First-principles data

- CdNbNi₆ (P4/mmm, no. 123): DFT-r2SCAN theoretical density 9.462 g cm⁻³, average nearest-neighbor distance ⟨dNN⟩ 2.552 Å, unit-cell edge length a 3.668 Å, c-axis lattice parameter 7.270 Å, average of the 12 shortest interatomic distances from the Nb site 2.556 Å
- ordered Mg₀.₅Cd₀.₅S (I-42d, no. 122): DFT-r2SCAN theoretical density 3.480 g cm⁻³, average nearest-neighbor distance ⟨dNN⟩ 2.473 Å, unit-cell edge length a 5.763 Å, c-axis lattice parameter 11.54 Å, avg. distance from Cd to its 4 NNs 2.547 Å